1. amorphous GeSe, reaction Ge-Se + NH3 → Ge-NH2 + H-Se of one molecule with one Ge-Se bond, at one 2.51 Å bond picked for a low product, with the attacked Ge bonded to 3 Se, and the leaving Se to 2 Ge at an angle of 101° to the bond: PBE0-D3(BJ) on r2SCAN+rVV10 geometries (remark: not checked against measurements; a learned potential made the glass) energy of the molecule beside the bond before it reacts (relative to the free gas and the empty glass) 0.21 eV
2. silicon-rich amorphous SiN:H network in which H makes up 13% of the atoms (Si52N56H16 cell), reaction Si-Si + H2 → Si-H + H-Si of one molecule with one Si-Si bond, at one 2.43 Å bond picked as typical, with the attacked Si bonded to 1 H, 2 N and 1 Si, and the leaving Si to 3 N and 1 Si at angles of 91°, 98° and 145° to the bond: rev-vdW-DF2 on r2SCAN+rVV10 geometries (remark: not checked against measurements; the glass is a bond-switching model) energy of the molecule beside the bond before it reacts (relative to the free gas and the empty glass) -0.06 eV
3. amorphous-phase Si4O5N2, reaction Si-N + H2 → Si-H + H-N of one molecule with one Si-N bond, at one 1.71 Å bond picked as typical, with the attacked Si bonded to 1 O and 3 N, and the leaving N to 3 Si at angles of 113° and 119° to the bond: rev-vdW-DF2 on r2SCAN+rVV10 geometries (remark: not checked against measurements; a learned potential made the glass) energy of the molecule beside the bond before it reacts (relative to the free gas and the empty glass) -0.05 eV
4. amorphous-phase GeS2, reaction S-S + HBr → S-Br + H-S of one molecule with one S-S bond, at one 2.05 Å bond picked for a low transition state, with the attacked S bonded to 1 S and 1 Ge, and the leaving S to 1 S and 1 Ge at an angle of 101° to the bond: PBE0-D3(BJ) on r2SCAN+rVV10 geometries (remark: not checked against measurements; a learned potential made the glass) energy of the molecule beside the bond before it reacts (relative to the free gas and the empty glass) -0.51 eV
5. a-Si:H supercell of composition H12Si108 (hydrogen atomic fraction 10%), reaction Si-H + CH3OH → Si-OCH3 + H2 of one molecule with one Si-H bond, at one 1.5 Å bond picked for a low transition state, with the attacked Si bonded to H at 1.50, Si at 2.35, Si at 2.45 and Si at 2.49 Å, and the leaving H to 1 Si: rev-vdW-DF2 on r2SCAN+rVV10 geometries (remark: not checked against measurements; a learned potential made the glass; some cells of the glass have a lower form; counted from a lower form of the glass) energy of the molecule beside the bond before it reacts (relative to the free gas and the empty glass) -0.42 eV
6. amorphous-phase WO3, reaction W-O + HCl → W-Cl + H-O of one molecule with one W-O bond, at one 1.7 Å bond picked for a low transition state, with the attacked W bonded to 5 O, and the leaving O to 1 W: r2SCAN on r2SCAN+rVV10 geometries (remark: not checked against measurements; a learned potential made the glass; its cells are open ones, with large voids; the search is unsure in glasses with a metal) energy of the molecule beside the bond before it reacts (relative to the free gas and the empty glass) -0.22 eV
7. hydrogenated amorphous carbon (a-C:H) with 36% H (modelled as C96H54), reaction C=C + HCl → C(Cl)-CH of one molecule with one C=C bond, at one 1.32 Å bond picked as typical, with the attacked C bonded to 3 C, and the double bond's other C to 3 C at angles of 116° and 126° to the bond: PBE0-D3(BJ) on r2SCAN+rVV10 geometries (remark: not checked against measurements; the glass is a bond-switching model) energy of the molecule beside the bond before it reacts (relative to the free gas and the empty glass) -0.43 eV
8. amorphous organosilicate dielectric (SiCOH) with a CH2 bridge fraction of 0.25 (model composition Si32C16O48H32), reaction Si-C + CH3OH → Si-OCH3 + H-C of one molecule with one Si-C bond, at one 1.85 Å bond picked as typical, with the attacked Si bonded to 2 O and 2 C, and the leaving C to 2 H and 2 Si at angles of 109°, 109° and 110° to the bond: PBE0-D3(BJ) on r2SCAN+rVV10 geometries (remark: not checked against measurements; the glass is a bond-switching model) energy of the molecule beside the bond before it reacts (relative to the free gas and the empty glass) -0.11 eV